{"compound": "4H-SiC", "space_group": "P63mc", "system": "O substituting for C (O_C), 4H phase, O displaced from the C h site on relaxation, 1×10²⁰ neutral defects per cm³, isotropic average", "method": "PBEsol (partly with r2SCAN force constants) + T-matrix and Boltzmann transport", "remark": "the same calculation in r2SCAN missed its lab check; from a small supercell, whose images affect the defect strongly", "lattice thermal conductivity at room temperature with defect scattering from the mass difference only [W/mK]": 421, "lattice thermal conductivity κL at room temperature including only the force-constant perturbation of the defect [W/mK]": 160}
{"compound": "zinc-blende AlP", "space_group": "F-43m", "system": "As on Al's site, neutral, 1e20 defects/cm³", "method": "r2SCAN + T-matrix and Boltzmann transport", "remark": "this method missed its lab check", "lattice thermal conductivity at room temperature with defect scattering from the mass difference only [W/mK]": 61.0, "lattice thermal conductivity κL at room temperature including only the force-constant perturbation of the defect [W/mK]": 44.7}
{"compound": "GaN", "system": "Nb substituting for Ga (Nb_Ga), defects of charge +2 at 1 × 10²⁰ cm⁻³, no scattering by free electrons or holes", "method": "HSE06 (partly with r2SCAN force constants) + T-matrix and Boltzmann transport", "remark": "the same calculation in r2SCAN missed its lab check on dopants that give free carriers; the defect's scattering is probably a little low; from a small supercell, whose images affect the defect strongly", "in-plane (⊥ c) lattice thermal conductivity at room temperature [W/mK]": 161, "κph(300 K) along c [W/mK]": 143}
{"compound": "InP", "system": "Bi substituting for In (Bi_In), charge q = 0, n_def = 1×10²⁰ cm⁻³", "method": "r2SCAN + T-matrix and Boltzmann transport", "remark": "this method missed its lab check", "lattice thermal conductivity at room temperature with a boundary scattering length of 20 nm [W/mK]": 3.57, "lattice thermal conductivity at room temperature with a boundary scattering length of 100 nm [W/mK]": 7.18, "lattice thermal conductivity at room temperature with a boundary scattering length of 1000 nm [W/mK]": 12.1}
{"compound": "cubic BN", "space_group": "F-43m", "system": "Cl substituting for N (Cl_N), charge state +1, 1 unpaired electron, free-carrier scattering neglected, defect concentration 1 × 10²⁰ cm⁻³", "method": "r2SCAN + T-matrix and Boltzmann transport", "remark": "this method missed its lab check on dopants that give free carriers; the defect's scattering is probably a little low; leaves out scattering by the defect's spin or reorientation", "lattice thermal conductivity at room temperature with a boundary scattering length of 20 nm [W/mK]": 53.6, "lattice thermal conductivity at room temperature with a boundary scattering length of 100 nm [W/mK]": 125, "lattice thermal conductivity at room temperature with a boundary scattering length of 1000 nm [W/mK]": 235}
{"compound": "monoclinic HfO2", "system": "P substituting for Hf (P_Hf), q = -1, P relaxed off-site, no electron–phonon scattering, defect density 1e20 cm⁻³, isotropic average", "method": "HSE06 (partly with r2SCAN force constants) + T-matrix and Boltzmann transport", "remark": "the same calculation in r2SCAN missed its lab check on dopants that give free carriers; the defect's scattering is probably a little low; the host's anharmonic force constants fit less well than usual", "lattice thermal conductivity κL at room temperature including only the force-constant perturbation of the defect [W/mK]": 10.8}
{"compound": "zinc-blende BP", "space_group": "F-43m", "system": "phosphorus monovacancy (V_P), q = +1, without phonon-carrier scattering", "method": "r2SCAN + T-matrix and Boltzmann transport", "remark": "this method missed its lab check on dopants that give free carriers; a lower structure may have been missed; this charge state may not be the stable one", "κph (T = 300 K, n_def = 1 × 10¹⁷ cm⁻³) [W/mK]": 471, "lattice thermal conductivity at room temperature for a defect concentration of 1 × 10¹⁸ cm⁻³ [W/mK]": 452, "phononic thermal conductivity at room temperature with 1 × 10¹⁹ defects per cubic centimetre [W/mK]": 341, "lattice thermal conductivity at room temperature for a defect concentration of 1 × 10²⁰ cm⁻³ [W/mK]": 148, "phononic thermal conductivity at room temperature with 1 × 10²¹ defects per cubic centimetre [W/mK]": 47.2}
{"compound": "α-Ga2O3", "space_group": "R-3c", "system": "Si substituting for Ga (Si_Ga), +1 charge state, 1 × 10²⁰ defects per cm³, excluding scattering by free carriers, isotropic average", "method": "r2SCAN + T-matrix and Boltzmann transport", "remark": "this method missed its lab check on dopants that give free carriers", "lattice thermal conductivity at room temperature with defect scattering from the mass difference only [W/mK]": 16.0}
{"compound": "cubic BAs", "system": "N substituting for As (N_As), net charge -1 e, 1 unpaired e⁻, N relaxed away from the ideal site, free-carrier scattering not included", "method": "HSE06 (partly with r2SCAN force constants) + T-matrix and Boltzmann transport", "remark": "the same calculation in r2SCAN missed its lab check on dopants that give free carriers; leaves out scattering by the defect's spin or reorientation; from a small supercell, whose images affect the defect strongly", "κph (T = 300 K, n_def = 1 × 10¹⁷ cm⁻³) [W/mK]": 1590, "lattice thermal conductivity at room temperature for a defect concentration of 1 × 10¹⁸ cm⁻³ [W/mK]": 1320, "phononic thermal conductivity at room temperature with 1 × 10¹⁹ defects per cubic centimetre [W/mK]": 558, "lattice thermal conductivity at room temperature for a defect concentration of 1 × 10²⁰ cm⁻³ [W/mK]": 150, "phononic thermal conductivity at room temperature with 1 × 10²¹ defects per cubic centimetre [W/mK]": 50.7}
{"compound": "beta-Si3N4", "space_group": "P63/m", "system": "Zn at an interstitial site (Zn_i), +2 charge state, 1 × 10²⁰ defects per cm³, excluding scattering by free carriers, isotropic average", "method": "r2SCAN + T-matrix and Boltzmann transport", "remark": "this method missed its lab check on dopants that give free carriers; the defect's scattering is probably a little low; this method makes the pure crystal's conductivity far too high; rough, as an atom is too loosely held to be harmonic", "lattice thermal conductivity at room temperature with a boundary scattering length of 20 nm [W/mK]": 21.8, "lattice thermal conductivity at room temperature with a boundary scattering length of 100 nm [W/mK]": 49.7, "lattice thermal conductivity at room temperature with a boundary scattering length of 1000 nm [W/mK]": 90.7}
{"compound": "wurtzite AlN", "space_group": "P63mc", "system": "Br on N's site, charge +2, no free-carrier scattering, 1e20 defects/cm³", "method": "PBEsol (partly with r2SCAN force constants) + T-matrix and Boltzmann transport", "remark": "the same calculation in r2SCAN missed its lab check on dopants that give free carriers; the defect's scattering is probably a little low", "in-plane (⊥ c) lattice thermal conductivity at room temperature [W/mK]": 112, "κph(300 K) along c [W/mK]": 111}
{"compound": "ZnInGaO4", "space_group": "R3m", "system": "As on In's site, ordered model, charge +2, no free-carrier scattering, 1e20 defects/cm³", "method": "r2SCAN + T-matrix and Boltzmann transport", "remark": "this method missed its lab check on dopants that give free carriers; the defect's scattering is probably a little low; the real, disordered material conducts heat much less well", "in-plane (⊥ c) lattice thermal conductivity at room temperature [W/mK]": 23.2, "κph(300 K) along c [W/mK]": 17.8}
{"compound": "zinc-blende GeSi", "space_group": "F-43m", "system": "Ta substituting for Si (Ta_Si), chemically ordered cell, 1E20 defects/cc, each of charge +1, Ta relaxes to a quasi-interstitial position next to its vacated site, carrier scattering of phonons omitted", "method": "r2SCAN + T-matrix and Boltzmann transport", "remark": "this method missed its lab check on dopants that give free carriers; the real, disordered material conducts heat much less well", "lattice thermal conductivity at room temperature with a boundary scattering length of 20 nm [W/mK]": 5.66, "lattice thermal conductivity at room temperature with a boundary scattering length of 100 nm [W/mK]": 9.06, "lattice thermal conductivity at room temperature with a boundary scattering length of 1000 nm [W/mK]": 14.2}
{"compound": "alpha-Al2O3", "system": "Hf substituting for Al (Hf_Al), +1 charge state, 1 × 10²⁰ defects per cm³, excluding scattering by free carriers, isotropic average", "method": "r2SCAN + T-matrix and Boltzmann transport", "remark": "this method missed its lab check on dopants that give free carriers; the defect's scattering is probably a little low; may not be converged in the phonon mesh", "lattice thermal conductivity κL at room temperature including only the force-constant perturbation of the defect [W/mK]": 33.9}
{"compound": "wurtzite BeO", "system": "H substituting for O (H_O), q = -1, H relaxed into a vacancy–H_i-like complex, phonon–electron scattering omitted, n_def = 1 × 10^20 cm^-3, directional avg.", "method": "r2SCAN + T-matrix and Boltzmann transport", "remark": "this method missed its lab check on dopants that give free carriers", "lattice thermal conductivity at room temperature with defect scattering from the mass difference only [W/mK]": 283}
{"compound": "bixbyite In2O3", "space_group": "Ia-3", "system": "vacancy on In's site, S6-symmetric In site, charge -3, no free-carrier scattering", "method": "PBEsol (partly with r2SCAN force constants) + T-matrix and Boltzmann transport", "remark": "the same calculation in r2SCAN missed its lab check on dopants that give free carriers; the defect's scattering is probably a little low; a lower structure may have been missed; this charge state may not be the stable one", "κph (T = 300 K, n_def = 1 × 10¹⁷ cm⁻³) [W/mK]": 12.8, "lattice thermal conductivity at room temperature for a defect concentration of 1 × 10¹⁸ cm⁻³ [W/mK]": 12.7, "phononic thermal conductivity at room temperature with 1 × 10¹⁹ defects per cubic centimetre [W/mK]": 12.0, "lattice thermal conductivity at room temperature for a defect concentration of 1 × 10²⁰ cm⁻³ [W/mK]": 8.75}
{"compound": "cubic C", "space_group": "Fd-3m", "system": "Br at a substitutional site (Br_C), q = +1, without phonon-carrier scattering", "method": "r2SCAN + T-matrix and Boltzmann transport", "remark": "this method missed its lab check on dopants that give free carriers; rough, as it's largely extrapolated to long waves", "phononic thermal conductivity at room temperature with 1 × 10²¹ defects per cubic centimetre [W/mK]": 117}
{"compound": "Si", "system": "Co at a substitutional site (Co_Si), neutral charge state, 1 unpaired electron, defect concentration 1 × 10²⁰ cm⁻³", "method": "HSE06 (partly with r2SCAN force constants) + T-matrix and Boltzmann transport", "remark": "the same calculation in r2SCAN missed its lab check; leaves out scattering by the defect's spin or reorientation; rough, as its electronic state depends on the k-points", "lattice thermal conductivity at room temperature with a boundary scattering length of 20 nm [W/mK]": 11.9, "lattice thermal conductivity at room temperature with a boundary scattering length of 100 nm [W/mK]": 20.2, "lattice thermal conductivity at room temperature with a boundary scattering length of 1000 nm [W/mK]": 26.9}
{"compound": "GaAs", "system": "Cu at an interstitial site (Cu_i), defects of charge +1 at 1 × 10²⁰ cm⁻³, no scattering by free electrons or holes", "method": "HSE06 (partly with r2SCAN force constants) + T-matrix and Boltzmann transport", "remark": "the same calculation in r2SCAN missed its lab check on dopants that give free carriers; the defect's scattering is probably a little low; rough, as it relaxed to another structure than r2SCAN's; that move may be an artifact of one k-point", "κL (300 K, massless defect, IFC perturbation only) [W/mK]": 30.1}